crystal, space group, system, theory, remark, result
monoclinic As3Al2N3P2, "Cm, monoclinic", -, DFT (PBEsol), -, density of states within about 0.2 eV of the Fermi level 0.102 states/eV per atom
tetragonal MgBeSi2As4, "I-4, tetragonal", -, DFT (PBEsol), -, volume 21.1 Å³ per atom
kesterite-type Cu2ZnSiS4, -, -, DFT (r2SCAN), -, hole mass (harmonic mean over directions) 1.143 m_e; shear modulus (Hill average) 38.78 GPa; Young's modulus (Hill average) 101.3 GPa; elastic constant C11 119.8 GPa; elastic constant C12 68.31 GPa
orthorhombic Rb3KNa2Li2Te4, "Fmm2, orthorhombic", -, DFT (r2SCAN), -, theoretical band gap 2.74 eV
monoclinic Cs2KRbSe6, "Cm, monoclinic", -, DFT (r2SCAN), -, density 4.003 g/cm³; mean distance to the nearest neighbour 2.830 Å; lattice constant a 10.89 Å; lattice constant b 8.119 Å; lattice constant c 8.110 Å; β of the conventional cell 90.17 °
monoclinic Ni2Ti3Cu3Al2, "Pm, monoclinic", -, EAM (force field), -, lowest optical phonon at the zone centre (negative if imaginary) 89.54 cm⁻¹
tetragonal LaSb, "P4/mmm, tetragonal", -, optB86b-vdW, -, density of states within about 0.2 eV of the Fermi level 0.806 states/eV per atom; mean Fermi velocity 3.314 10⁵ m/s
monoclinic TaMnSe5, "P2_1/m, monoclinic", "+1.5% strain along the [010] axis, no transverse cell relaxation", rVV10, not the ground state, "density of states within about 0.4 eV of the Fermi level 0.398 states/eV per atom; spin polarisation near the Fermi level 25.71 %; largest spin moment on one atom 3.463 μB; energy relative to the unstrained cell 1.831 meV/atom; uniaxial stress, positive in tension 1.695 GPa"
triclinic C4Br4S3, "P-1, triclinic", in the unit cell of C4Cl4S3, HISS+SOC, -, theoretical band gap 2.73 eV
tetragonal Pb2SnO4, "I4/mmm, tetragonal", at 3 GPa, TASK, doubtful, hole mass (harmonic mean over directions) 0.725 m_e
hexagonal RuNi3Si2, "P-6m2, hexagonal", -, DFT (r2SCAN), -, energy of formation -0.38 eV per atom
monoclinic Ga4GeSb2Te, "Cm, monoclinic", -, SevenNet-0+D3(BJ) (machine-learned potential), -, volume 27.8 Å³ per atom